Computed values

- AlN, N_i-Ge_Al associate, charge +1, spin 1/2, about Cs symmetry, nucleus: Al with 4 N at 1.86 to 1.88 Å, 1.88 Å from the atom with the most spin: r2SCAN on HSE06 geometries ²⁷Al nuclear quadrupole coupling constant (NQCC) 8.83 MHz, N↑ − N↓ in the atom's Voronoi cell 0.005 electrons